Within optB86b-vdW, C4H5IN2O (space group P-1) (at 4 GPa) is found to have a computed direct gap Eg,dir of 3.380 eV.
CuKRb₂Cs₂As₂ (space group R-3m, No. 166) was studied in TASK, where its computed direct gap Eg,dir equals 2.453 eV.
Rb₆H₄ClF (space group C2/m, No. 12) (fixed K₆H₄ClF cell) was studied in HSE06, where its computed direct gap Eg,dir equals 4.502 eV.
silicon carbide (space group P6₃/mmc, No. 194) was studied in HSE06, where its computed direct gap Eg,dir equals 1.819 eV. In the lab, SiC (cubic, F-43m) shows a smallest direct gap of 6.0 eV (300 K).
Within HSEsol, Mg₃Be₂Se₂Te₃ (space group R3m, No. 160) (fixed Be₂Cd₃Se₂Te₃ cell) is found to have a computed direct gap Eg,dir of 2.083 eV.
Within SCAN+rVV10, Zn₃SiS₂F₆ (space group P-3m1, No. 164) is found to have a computed direct gap Eg,dir of 3.845 eV.
SnZnAg₂S₃Te (space group Cm, No. 8) was studied in r2SCAN, where its computed direct gap Eg,dir equals 0.329 eV.
Within r2SCAN, YSbSe₃ (space group Cc, No. 9) is found to have a computed direct gap Eg,dir of 0.898 eV.
Ni₂Pt₃Ti₅Ge₅ (space group C2, No. 5) (at 15 gigapascals) was studied in HSE12, where its computed direct gap Eg,dir equals 1.454 eV.
Sn₄Se₃SC₄N₄F₄ (space group Pm, No. 6) ((001)-plane biaxial strain: -0.75%) was studied in GW (G0W0 from PBEsol), where its computed direct gap Eg,dir equals 4.181 eV.
Ge₆SSe₃Te₂ (space group P3m1, No. 156) ((0001)-plane biaxial strain: +3%) was studied in HSE06, where its computed direct gap Eg,dir equals 0.875 eV, its mh* (harmonic average over directions) equals 0.166 m₀, its total energy per atom referenced to zero strain equals 12.56 meV per atom and its average in-plane normal stress (+ tensile, − compressive) equals 2.824 GPa.
Within GW (G0W0 from r2SCAN), Cd₄Hg₂S₃Se₃ (space group P3m1, No. 156) (+1.6% biaxial strain in (0001), no Poisson relaxation) is found to have a computed direct gap Eg,dir of 0.740 eV.